We ran PET-MAD-S 1.6 (machine-learned potential) on a substitutional Ge impurity at the Ga site in LaIr2Ga2 in I4/mmm, No. 139 (sublattice concentration 1/10) and found that its ΔE_sub is -0.27 eV.

We ran r²SCAN-L on a substitutional Mo impurity at the W site in MnWN2 in P6_3/mmc, No. 194 (sublattice concentration 1/8) (remark: doubtful: it includes the strain energy of another functional's geometry) and found that its ΔE_sub is -0.29 eV.

When a substitutional Sn impurity at the Ge site in SrAuCuGe2 in I-4m2, No. 119 (sublattice concentration 1/10) is calculated with GGA-PBEsol, the ΔE_sub is 0.06 eV.

We ran HSE on Sc substituting for Al in τ-MnAl in P4/mmm (1 in 16) (remark: doubtful) and found that its ΔE_sub is 0.47 eV.

When a substitutional Se impurity at the Te site in Sc7Te in Cmcm, No. 63 (sublattice concentration 1/4) is calculated with GGA-PBEsol (remark: doubtful: it relaxed to a cell whose proportions differ from the given one's by over 8%), the ΔE_sub is -0.70 eV.

We ran r²SCAN on a substitutional Al impurity at the Ge site in Sc2GeSe4 in I4_1/amd, No. 141 (sublattice concentration 1/4) and found that its ΔE_sub is -1.29 eV.

When a substitutional Pb impurity at the As site in BaLaNi2As2 in P-3m1, No. 164 (sublattice concentration 1/8) is calculated with HSE (remark: doubtful: it includes the strain energy of another functional's geometry), the ΔE_sub is 2.20 eV.

When In substituting for Ga in Fe4GaAl5 in P4/mmm (1 in 4) is calculated with GGA-PBEsol, the ΔE_sub is 0.63 eV.

When a substitutional Pb impurity at the Ga site in In5Ga3As8 in R3, No. 146 (sublattice concentration 1/6) is calculated with HSE (remark: doubtful: it includes the strain energy of another functional's geometry), the ΔE_sub is 0.96 eV.

When N substituting for S (site 4 of 4) in In3GaS4Te2 in Cm (1 in 12) is calculated with HSE, the ΔE_sub is 3.49 eV.

We ran GGA-PBEsol on Fe substituting for Si (site 2 of 2) in 4H-SiC in P63mc (1 in 16) and found that its ΔE_sub is 3.52 eV.

We ran GGA-PBEsol on a substitutional P impurity at the As site (site 3 of 3) in Ba2Au3CuAs4 in C222, No. 21 (sublattice concentration 1/12) and found that its ΔE_sub is -0.06 eV.

When Cd substituting for Lu in Lu2Si2O7 in C2/m (1 in 6) is calculated with GGA-PBEsol, the ΔE_sub is 8.37 eV.

When Sb substituting for Te in Na3TeH in P63/mmc (1 in 6) is calculated with r²SCAN, the ΔE_sub is 2.57 eV.

We ran HSE on Li substituting for Zn (site 2 of 3) in Ca2Pt3PdZn4 in P-4m2 (1 in 16) (remark: doubtful: it includes the strain energy of another functional's geometry) and found that its ΔE_sub is 0.20 eV.

We ran WC on a substitutional I impurity at the Cl site in Tl3ClBr2 in C2/m, No. 12 (sublattice concentration 1/5) (remark: doubtful: it includes the strain energy of another functional's geometry) and found that its ΔE_sub is 0.47 eV.

We ran MACE-MPA-0 (machine-learned potential) on a substitutional Rh impurity at the Co site in a sheet of CoAlCl6 (sublattice concentration 1/4) and found that its ΔE_sub is -0.36 eV.

We ran r²SCAN on a substitutional F impurity at the Cl site (4-fold site) in RbBeCl3 in C2/m, No. 12 (sublattice concentration 1/18) and found that its ΔE_sub is -2.08 eV.

We ran MS-PBEl on a substitutional W impurity at the Hf site in HfCoSi in Pnma, No. 62 (sublattice concentration 1/8) (remark: doubtful: it includes the strain energy of another functional's geometry) and found that its ΔE_sub is 1.18 eV.

When a substitutional Lu impurity at the Pt site in CaF2-type PtAl2 (sublattice concentration 1/16) is calculated with r²SCAN+SOC, the ΔE_sub is 3.30 eV.

We ran SevenNet-0 (machine-learned potential) on a substitutional In impurity at the Tl site (next to 3 F and 3 O) in Tl3TeO3F3 in R3, No. 146 (sublattice concentration 1/9) and found that its ΔE_sub is -0.28 eV.

When a substitutional Zn impurity at the vanadium site in V3Co in Pm-3n, No. 223 (sublattice concentration 1/24) is calculated with r²SCAN, the ΔE_sub is 0.81 eV.

We ran BEEF-vdW on Ti substituting for Nb in Ta2NbW5 in P-4m2 (1 in 4) (remark: doubtful: it includes the strain energy of another functional's geometry) and found that its ΔE_sub is 0.11 eV.

We ran HSE on a substitutional In impurity at the Mg site in chalcopyrite MgSnSb2 (sublattice concentration 1/10) (remark: doubtful) and found that its ΔE_sub is 0.83 eV.

We ran SOGGA on a substitutional Fe impurity at the Co site (14-fold site) in Co5Al6 in C2/m, No. 12 (sublattice concentration 1/15) and found that its ΔE_sub is 0.41 eV.

When a substitutional O impurity at the F site in K3H2F in Immm, No. 71 (sublattice concentration 1/5) is calculated with HSE, the ΔE_sub is 4.15 eV.

When a substitutional Ga impurity at the Pd site in MnP-type PdSi (sublattice concentration 1/16) is calculated with MACE-MPA-0 (machine-learned potential), the ΔE_sub is 1.90 eV.

We ran r²SCAN+rVV10 on a substitutional Pb impurity at the Sn site (next to 3 S and 3 Se) in NbSn4S8Se2 in P-3m1, No. 164 (sublattice concentration 1/16) and found that its ΔE_sub is 1.30 eV.

We ran r²SCAN+SOC on a substitutional Pb impurity at the Ga site in Pd4Ga3Ge in R3, No. 146 (sublattice concentration 1/12) (remark: doubtful: it includes the strain energy of another functional's geometry) and found that its ΔE_sub is 1.73 eV.

When In substituting for Sc (site 2 of 2) in Sc2AlN3 in Pmmn (1 in 16) is calculated with r²SCAN, the ΔE_sub is 4.89 eV.

When Cd substituting for Ga in Ba2GaAl in R3m (1 in 7) is calculated with GGA-PBEsol, the ΔE_sub is 0.69 eV.

When Mn substituting for Cu in HfCuAl5 in P4/mmm (1 in 4) is calculated with r²SCAN+rVV10, the ΔE_sub is -0.87 eV.